DFT results

## TiTaSi2 (R-3m), neutral H interstitial, 28-atom cell
PBE results
maximum host-atom displacement Δr_max: 0.131 Å

## MoSTe (P-3m1), 2D sheet, 1 layer
PBE+D3(BJ) results
average nearest-neighbour interatomic distance: 2.519 Å
geometric thickness (center to center of the outermost atoms): 3.391 Å
a: 3.325 Å

## Cu2AlGaS4 (I-4)
PBEsol results
crystallographic density Dx: 4.019 g/cm3
average nearest-neighbour interatomic distance: 2.273 Å
a: 5.272 Å
cell length c: 10.47 Å
mean Al–neighbor distance (4 nearest neighbors): 2.269 Å
mean Ga–neighbor distance (4 nearest neighbors): 2.290 Å

## cesium magnesium trichloride (10-10) surface (P63/mmc), 6.2 Å film
PBE0@PBE results
E_vac − E_CBM: 0.6 eV

## TiCoNiAl (P4mm), (110) surface, 6.2 Å film
r²SCAN results
calculated E_gap: 0.0 eV

## Ta2MoSi6 (C222)
PET-MAD-S 1.6 (machine-learned potential) results
remark: without LO-TO splitting
highest optical phonon frequency at Γ: 415 cm⁻¹

## disilicon carbide (Imm2), neutral Si-site vacancy (next to 2 C), 30-atom cell, Si-rich
PBE+D3 results
remark: doubtful: it includes the strain energy of another functional's geometry
formation enthalpy: 0.5 eV

## wurtzite MgTe (P63mc), (11-20) surface, 9.2 Å film
PBE results
valence band maximum below the vacuum level: 5.9 eV

## magnesium germanium nitride (11-20) surface (P3m1), 9.6 Å film
PET-MAD-S 1.6 (machine-learned potential) results
E_surf: 1.3 J m⁻²

## alpha-tin(II) selenide, 2D sheet, 1 layer
rev-vdW-DF2 results
remark: doubtful
energy of cleavage: 0.5 J m⁻²

## WGeSi, (110) slab, about 9 Å thick, with Sn for the outermost Ge
LDA results
average DOS within approximately ±0.2 eV of the Fermi level: 0.661 states/eV per atom

## Hf2O2STe (P21)
PBE results
average electron effective mass: 0.94 m_e

## cadmium metasilicate (100) surface (C2/m), 6.7 Å film
PBE results
average nearest-neighbour interatomic distance: 1.767 Å
film thickness measured between the outermost atomic centers: 6.128 Å
smallest interatomic separation: 1.630 Å

## molybdenum (110) surface, 4.4 Å film
PBE results
average DOS within approximately ±0.2 eV of the Fermi level: 1.074 states/eV per atom

## tantalum(IV) sulfide, Nb-for-Ta substitution in a sheet, 25% Nb
rSCAN results
average DOS within approximately ±0.4 eV of the Fermi level: 0.428 states/eV per atom

## InGa5AsP2Sb3 (Cm)
PBE results
mean As–neighbor distance (4 nearest neighbors): 2.565 Å
mean P–neighbor distance (4 nearest neighbors): 2.499 Å

## zinc-blende InSb (F-43m), (110) surface, 4.6 Å film
rev-vdW-DF2 results
remark: doubtful: it includes the strain energy of another functional's geometry
E_surf: 0.4 J m⁻²

## HfWN2 (P3)
LDA results
average DOS within approximately ±0.4 eV of the Fermi level: 0.157 states/eV per atom

## MgPb (100) surface (C2/m), 16.4 Å film
PBEsol results
E_surf: 0.4 J m⁻²

## CaN2 (I4/mmm), (100) surface, 9.0 Å film
PBE results
average DOS within approximately ±0.2 eV of the Fermi level: 0.595 states/eV per atom

## thallous fluoride-II, 2D sheet, 3 layers
HSE06@PBE results
calculated E_gap: 4.0 eV

## Co3NiSi4 (R3), neutral Si vacancy (next to 6 Co, 1 Ni and 6 Si), 32-atom cell
PBE results
remark: doubtful: the average over energy may be far from the value at the Fermi level itself, and can even change the other way
average DOS within approximately ±0.4 eV of the Fermi level: 0.376 states/eV per atom

## ZrNiSi2 (Pmn21), (100) surface, 9.7 Å film
SevenNet-l3i5 (machine-learned potential) results
E_surf: 1.3 J m⁻²

## MgZn4S5 (I-4), (100) surface, 4.3 Å film
r2SCAN+rVV10 results
valence band maximum below the vacuum level: 6.6 eV